Computed values

PET-MAD-S 1.6 (machine-learned potential) predicts that In2AlPSb2 (I-4m2) has a mean atomic volume of 30 A^3/atom.
MACE-MPA-0 (machine-learned potential) gives InHgScC₂ (P4̄m2) a highest phonon frequency at q = 0 for the cell used in the calculation of 379.7 cm-1.
PBE gives delafossite AgScO₂ (R3̄m) a m_e* of 0.58 m0.
PBEsol gives Ru2Co3Ni3 (P-4m2) a magnetic moment of 1.1 μB per atom.